TiZnN$_2$ (I-42d) (+3.38% shear, axes [001] and [100]) was studied in DD-PBE0, where its theoretical band gap equals 2.62 eV. Within HSE06 hybrid DFT, Mo (Ibam) is found to have a theoretical band gap of 0.00 eV. Experimentally, Mo (phase not stated) has a band gap of 0 eV (a metal, no gap). Within HSE06 hybrid DFT, Ni$_2$YCa (P4/mmm) is found to have a theoretical band gap of 0.00 eV. Within HSE06 hybrid DFT, ZnCuIr$_2$ (P4mm) (uniaxial [100] strain of +1.5%, laterally clamped) is found to have a theoretical band gap of 0.00 eV. Within HISS+SOC, PbCsBr$_3$ (Cmcm) (under biaxial strain of +3.6% in the (010) plane) is found to have a theoretical band gap of 2.80 eV. Within HSE06 hybrid DFT, Ag2In (Immm) is found to have a theoretical band gap of 0.00 eV. Within PBEsol+DMFT, NiTiP (P6$_3$/mmc) is found to have a theoretical band gap of 0.00 eV. Within HISS, LiLa2AuO2Te2 (P-4m2) (+1.5% biaxial strain in the (001) plane) is found to have a theoretical band gap of 2.46 eV.